First-principles data

Compound, Case, Theory, Remark, Result
interstitial C near the interface of amorphous Al2O3 on amorphous InGaZn4O7, "5.7 Å into the amorphous InGaZn4O7 from interface 2, bonded to 3 O at charge +4, bonded to 1 In + 2 O at charge +2", TASK, one site in one model; one charge is only metastable; includes a wider rearrangement of the stack; not converged with the cell's size; an unsure charge correction; its depth differs with its charge; the same calculation in HSE06 missed its lab check, transition level above valence band of amorphous InGaZn4O7 (+4/+3) 3.50 eV
amorphous In-Ga-O with In:Ga = 1:2, "O atom (bonded to 1 In and 2 Ga; 3.13 Å from the defect) at interstitial H (charge -1; as a hydroxyl; nearest metals Ga at 2.5 Å, Ga at 2.6 Å, In at 2.6 Å, Ga at 2.8 Å and In at 2.8 Å)", HSE06 on r2SCAN geometries, "such values missed their lab check; a learned potential made the glass; metals trap two of the electrons, and in HSE06 such forms are almost never as stable as charge +1; includes a lasting rearrangement of the glass", quadrupole coupling C_Q of ¹⁷O 4.78 MHz
step HCOOH* + I* → HCOO* + HI* on Mo(110) with a preadsorbed I coverage of 5.3 nm⁻², slab cell with a surface area of 1.12 nm², harmonic transition-state theory on RPBE//rev-vdW-DF2, "the layer rearranges into a higher form than its reference, and a lower one may exist", "log10 of the forward rate constant in s⁻¹ (200 °C, per site at unit coverages) 3.8; log10 of the forward rate constant in s⁻¹ (300 °C, per site at unit coverages) 5.7; log10 of the forward rate constant in s⁻¹ (400 °C, per site at unit coverages) 7.0; log10 of the backward rate constant in s⁻¹ (300 °C, per site at unit coverages) 7.0"
"bare WC(0001), ending in W", "ordered monolayer of the phosphonic acid C4H11O3P (R-PO(OH)2 → RPO3H* + ½ H2, R = butyl), 3.42 molecules per nm², 1 per cell", r2SCAN+rVV10 on rev-vdW-DF2 geometries, not checked against measurements, "reaction energy per molecule (from the uncoated surface and the gas, negative if favourable) -2.90 eV; work function of the uncoated surface 5.14 eV"
hydroxylated (-111) face of monoclinic-phase HfO2 bearing 2.3 terminal and 2.3 bridging OH groups per square nanometer, "surface Hf atom (bonded to 6 O, and to S of the adsorbate; 1.6 Å below the adsorbate-free surface's top heavy atom) beside reacted COS (turned into CHO2S (with OH from the slab, on Hf)), adsorbate coverage of 0.76 per nm²", HSE06 ΔSCF on r2SCAN+rVV10 geometries, "its lab check passed, but had no case like this; its calibration, in a metal, may not carry over; other products may be lower; less sure for a transition metal in a compound", "core-level Hf 4f7/2 binding energy (from the vacuum level of the adsorbate-free surface, calibrated to one measured line) 21.50 eV"
"1.3×10²¹ cm⁻³ S-doped SiC (polytype 4H, P63mc, Si-site dopant fraction 2.78%)", "periodic dopant array (neutral), hexagonal site, first shell 4 C, lattice not relaxed for doping (undoped r2SCAN), Cs point group at the site, without SOC", r²SCAN, "not checked against measurements; another form is close in energy, and other methods may prefer it", shift on doping of the lowest level into which the valence band edge splits -0.394 eV; spectral weight of the lowest level into which the valence band edge splits 10 %; shift on doping of the second-lowest level into which the valence band edge splits -0.039 eV; spectral weight of the second-lowest level into which the valence band edge splits 48 %; shift on doping of the third-lowest level into which the valence band edge splits 0.185 eV; spectral weight of the third-lowest level into which the valence band edge splits 31 %
amorphous In-Zn-O with In:Zn = 1:5, "Zn atom (bonded to 4 O at 1.92 to 2.06 Å), undefected host, quenched structure no. 5", LAK on r2SCAN geometries, such values missed their lab check; a learned potential made the glass, quadrupole coupling C_Q of ⁶⁷Zn -17.9 MHz
Q³ α-cristobalite SiO2(101) surface (4.9 SiOH nm⁻²), "band of the Si-O stretch of OH bonded to Hf and Si (one mode per cell) at the reacting site before the step O-HfI3* + H → O-HfI2* + HI (earlier: HfI4 binds at O-H and loses I as HI), 1.6 nm² per periodic cell", rev-vdW-DF2, -, mean length of the stretching bonds 1.692 Å